- the aqueous cleavage of the Si-O bond of SiF3-OSi(OH)3 (a cluster model of SiO2) by H2O2 (keeping its O-O bond), 3 further explicit waters, etchant at 1 mol/L, associative path: PBE0-D3(BJ)/SMD//B3LYP-D4 (remark: this method missed its lab check) free energy of the pre-reaction complex with respect to the isolated reactants at 25 °C 14.9 kJ mol⁻¹, ΔG‡(TS1) vs. separated reactants (Si–O formation + H transfer, 25 °C) 25.9 kJ mol⁻¹, relative Gibbs energy of intermediate 1 (adduct, 25 °C, separated reactants = 0) 20.8 kJ mol⁻¹, free energy of the second transition state (formation of the Si–O bond) relative to the isolated reactants at 25 °C 58.3 kJ mol⁻¹, G(INT2, adduct) − G(separated reactants) at 25 °C 45.6 kJ mol⁻¹, Gibbs energy ΔG of transition state 3 (hydrogen transfer step) with respect to infinitely separated reactants at 25 °C 53.2 kJ mol⁻¹
- amorphous mixed oxide of indium, gallium and zinc in the atomic proportions 2:1:1, O atom (of a hydroxyl; neighbours Ga at 1.91 Å (which has 4 O), Zn at 2.00 Å (4 O), In at 2.47 Å (7 O); H at 0.981 Å; 0.98 Å from the defect) at interstitial H (charge -1; as a hydroxyl; nearest metals Ga at 2.2 Å, Zn at 2.3 Å, In at 2.4 Å, In at 3.0 Å and In at 3.0 Å): r²SCAN ΔSCF (remark: a learned potential made the glass; it may ionize in a larger cell; metals trap two of the electrons, and in HSE06 such forms are almost never as stable as charge +1; without the cell's charged background, about 0.2 eV higher per unit of positive charge) O 1s core-level shift (CLS) from the mean O binding energy in the pristine film 1.33 eV
- Si (elemental silicon), Se-Au pair (Se_{Si}–Au_{Si}), most favourable atomic arrangement for each defect charge: HSE lowest of the three principal elastic dipole components, charge -1, Fermi level pinned to the VBM (positive = lattice dilation) 4.0 eV, middle of the three eigenvalues of the elastic dipole P, charge state q = -1, Fermi level pinned at the VBM, P > 0 for expansion 5.2 eV, largest elastic dipole eigenvalue at charge -1, Fermi energy at the valence-band maximum (positive if the lattice expands) 5.2 eV
- Si2Cl6* → SiCl2SiCl3* + Cl* step on Si-terminated NbSi2(10-12) at a N(CH3)2 precoverage of 3.3 nm⁻², periodic surface cell of 1.53 square nanometres: r²SCAN+rVV10//rev-vdW-DF2 (remark: the same calculation in rev-vdW-DF2 missed its lab check on clean surfaces' barriers; the layer rearranges into a higher form than its reference, and a lower one may exist; the search may have missed a lower arrangement of the layer; getting through the layer probably has a higher barrier; it binds differently on the clean surface) E_TS(covered) − E_TS(clean), both relative to the gas phase -0.46 eV
- H-terminated Ge(110) with one H per top-layer Ge atom, etch step (*Ge)(*GeH)GeBr2 + Br2(g) → (*Ge)GeBr3 + *GeHBr (Br2 breaking the Ge-Ge chain bond; once the site has reacted with 1 HBr), in-plane supercell area: 1.36 nm2: r²SCAN+rVV10 (remark: other bonds change too) ΔZPE of reaction (separated reactants → product) -0.01 eV
- V at the Σ5 (310)[001] symmetric tilt grain boundary in bcc Mo, most stable site, one solute atom per 0.78 nm²: r²SCAN nearest Mo neighbor distance of the V solute 2.61 Å, Bader charge of solute V 0.73 e, μ_Hirshfeld(V solute) 0.00 μB, V solute Voronoi volume 15.3 Å3
- cubic zinc(II) sulfide, Sb-on-Zn substitution: r²SCAN with HSE06 band edges (remark: a further charge may be stable) lowest stable charge state -1 e
- amorphous mixed oxide of indium, gallium and zinc in the atomic proportions 1:4:1, O atom (bonded to 2 In and 1 Ga; 2.77 Å from the defect) at interstitial H (charge -1; as H on metal; nearest metals Ga at 1.8 Å, In at 1.9 Å, Ga at 2.2 Å, Ga at 3.2 Å and Ga at 3.3 Å): LAK on r²SCAN geometries (remark: such values missed their lab check; a learned potential made the glass; usually not the lowest form at this charge; includes a lasting rearrangement of the glass) ¹⁷O quadrupole coupling C_Q (eQV_zz/h) 4.95 MHz
- amorphous InGaZnO4 slab bearing 6.9 OH per square nanometer of surface, band of the symmetric C-H stretch of CH3 bonded to Ga (2 modes per cell) at the reacting site before the step O-GaMe2* + H2O → O-GaMe(OH)* + CH4 (earlier: GaMe3 binds at O-H and loses Me as CH4), slab model with a cell area of 1.2 nm²: r²SCAN+rVV10 (remark: such values missed their lab check in r2SCAN+rVV10; one small patch, and a learned potential made the glass) harmonic wave number of the lowest-energy mode in the band 3007 cm⁻¹, harmonic wavenumber of the highest mode in the band 3015 cm⁻¹
- zinc blende boron monoarsenide, interstitial Co atom, charge state +1, 2 unpaired electrons, free-carrier scattering neglected: PBEsol (partly with r²SCAN force constants) + T-matrix and Boltzmann transport (remark: the same calculation in r2SCAN missed its lab check on dopants that give free carriers; leaves out scattering by the defect's spin or reorientation; from a small supercell, whose images affect the defect strongly) defect concentration for a 10% reduction in lattice thermal conductivity at 300 K 5.1e+17 cm^-3, defect concentration for a 50% reduction in lattice thermal conductivity at 300 K 5.6e+18 cm^-3
- wurtzite GaN (space group P63mc), Al on Ga's site next to F on N's site, charge +1, spin 1/2, about Cs symmetry, nucleus: N with 4 Ga at 1.94 to 1.95 Å, 1.94 Å from the atom with the most spin, mean of 2 alike: DD-PBE0 on HSE06 geometries (remark: this charge is never the stable one; the sign means little, as η is near 1) ¹⁴N quadrupole coupling constant e²qQ/h 0.20 MHz
- Re-doped 2H-MoTe2 (P63/mmc, 12.5% of Mo sites substituted, 1.6×10²¹ cm⁻³), bulk layered crystal, periodic neutral dopants, undoped r2SCAN+rVV10 lattice, site symmetry mm2, no SOC: TASK on r²SCAN+rVV10 geometries (remark: not checked against measurements; another form is close in energy, and other methods may prefer it; one dopant per cell can't show mixed charge states) number of free charge carriers in the host bands per impurity atom 0.00
- gas-phase ligand-exchange reaction BH2Br + SiH4 → BH3 + SiH3Br: transition-state theory with Eckart tunneling on ωB97M-V//ωB97X-D3(BJ) (remark: not checked against measurements) base-10 logarithm of the limiting high-pressure rate constant k_∞ in cm³ molecule⁻¹ s⁻¹ at 100 °C -20.1, base-10 logarithm of the limiting high-pressure rate constant k_∞ in cm³ molecule⁻¹ s⁻¹ at 200 °C -18.6, base-10 logarithm of the limiting high-pressure rate constant k_∞ in cm³ molecule⁻¹ s⁻¹ at 300 °C -17.5, base-10 logarithm of the limiting high-pressure rate constant k_∞ in cm³ molecule⁻¹ s⁻¹ at 400 °C -16.7
- O_i near the SiO2/4H-SiC(0001) and (000-1) interfaces (structure model 3), 4H-SiC (0001) Si-face/SiO2, interface 1, 5.6 Å into the 4H-SiC, charge +2 bonded to 1 C and 2 Si, charge -2 bonded to 4 Si: HISS (remark: one site in one model; its depth differs with its charge; the same calculation in HSE06 missed its lab check) E_t − E_v (+1/0), 4H-SiC 0.61 eV, E_t − E_v (0/-2), 4H-SiC 3.10 eV
- amorphous mixed oxide of indium, gallium and zinc in the atomic proportions 5:1:6, O atom (neighbours Zn at 1.92 Å (which has 3 O), Zn at 1.94 Å (4 O), Zn at 2.00 Å (4 O), In at 2.10 Å (5 O); 3.43 Å from the defect) at interstitial H (charge -1; as H on metal; nearest metals Zn at 1.6 Å, Zn at 1.9 Å, In at 2.0 Å, Zn at 2.2 Å and In at 3.4 Å): LAK on r²SCAN geometries (remark: such values missed their lab check; a learned potential made the glass; usually not the lowest form at this charge) ¹⁷O quadrupole coupling C_Q (eQV_zz/h) -2.27 MHz, asymmetry parameter of the nuclear quadrupole interaction 0.81
- zinc blende Al0.67Sc0.33N with C on 2.08% of the anion sites and O on 2.08% of the anion sites, zero external stress, random alloy modelled by one Al32Sc16CN46O SQS: HSE06 on r²SCAN+rVV10 geometries (remark: this method missed its lab check) calculated energy band gap (counting any defect levels) 3.24 eV
- the aqueous cleavage of the Ga-N bond of Ga(OH)2(H2O)-NHGa(OH)2(H2O) (a cluster model of GaN) by HBr, 3 further explicit waters, etchant at 1 mol/L, its parts already together, a path on which the metal first binds the new group: LC-ωPBE-D3(BJ)/SMD//B3LYP-D4 (remark: this method missed its lab check; includes the metal's uptake of water; the metal may hold too few waters; forms with a further bridge, which can be much lower, were left out) free energy of the Ga–Br bond-forming transition state TS1 relative to the isolated reactants at 25 °C -23.0 kJ mol⁻¹
- otherwise H-covered (11-20) surface of 4H-SiC, reaction H(g) + CH3* → CH4(g) (abstraction by a radical) at a surface Si atom, H on an adjacent C, 1.07 nm² surface cell: transition-state theory on HSE06-D3(BJ)//r²SCAN+rVV10 with a ωB97M-V cluster correction (remark: r2SCAN+rVV10 missed its lab check on barriers) lg(r/s⁻¹) per free surface site, gas → TS, 1 Torr, 1100 °C 1.1, lg(r/s⁻¹) per free surface site, gas → TS, 1 Torr, 1350 °C 1.8, lg(r/s⁻¹) per free surface site, gas → TS, 1 Torr, 1600 °C 2.3
- monoclinic (P21/c) HfO2 with Y on 6.25% of the cation sites and V on 6.25% of the cation sites, stress-free, one quasi-random Hf28Y2V2O64 cell: DFT-LDA (remark: not checked against measurements) energy above the polar orthorhombic phase (Pca2_1) -41.1 meV per formula unit
- wurtzite AlN (space group P63mc), Ga on Al's site next to Zn on Al's site, charge 0, spin 1/2, about Cs symmetry, nucleus: Al with 4 N at 1.87 to 1.90 Å, 1.9 Å from the atom with the most spin, mean of 2 alike: DD-PBE0 on HSE06 geometries (remark: the isotropic part lacks core polarization) ²⁷Al isotropic hyperfine coupling constant -23.3 MHz, axial part b of the aluminum-27 hyperfine interaction (A∥ = A_iso + 2b) 1.06 MHz
- AlN2Ti (space group I4_1/amd, tetragonal), Bi-on-Ti substitution, chemically ordered alloy: optB86b-vdW on r²SCAN geometries (remark: not checked against measurements) Bi impurity formation energy, referenced to bulk Bi and bulk Ti 9.66 eV
- amorphous In-Zn oxide (In:Zn = 1:2), O atom (bonded to 1 In and 2 Zn; 3.93 Å from the defect) at interstitial H (charge -1; as a hydroxyl; nearest metals Zn at 2.4 Å, Zn at 2.5 Å, In at 2.9 Å, Zn at 3.0 Å and In at 3.1 Å): r²SCAN (remark: not checked against measurements; a learned potential made the glass; it may ionize in a larger cell; metals trap two of the electrons, and in HSE06 such forms are almost never as stable as charge +1; includes a lasting rearrangement of the glass; without the cell's charged background, about 0.2 eV higher per unit of positive charge; with the core hole its sign may differ) O 1s XPS binding energy shift (initial-state approximation) referenced to the mean of all O sites in the defect-free film -0.32 eV, defect-induced initial-state shift in the O 1s binding energy of the same atom -0.01 eV
- monoclinic HfO2(010) between Mo(110) electrodes with 5.6 more O per nm², Hf atom (bonded to 1 H at 1.98 Å and 6 O at 2.06 to 2.29 Å; bonded to the added H; 2.7 Å into the monoclinic HfO2(010) from the electrode's outer plane) at interstitial H (1.6 Å into the monoclinic HfO2(010) from the electrode's outer plane) in a stack: r²SCAN ΔSCF (remark: atoms' shifts narrowly missed their lab check; one small model of the interface; without the defect, a final state screened by an electron from the metal, up to 1 eV under the poorly screened one; the frozen core made Hf's shifts 21% too large in test molecules) XPS binding-energy shift of Hf 4f from the same atom's defect-free value -0.24 eV
- reaction Al(Me-amd)(C2H5)2* → Al(Me-amd)(C2H5)* + C2H5* on Al/Cu-terminated θ-CuAl2(101), Me-amd: N,N'-dimethylacetamidinate: RPBE//rev-vdW-DF2 (remark: the reactant is unbound in this method, so this means little) E_a from the adsorbed reactant 0.29 eV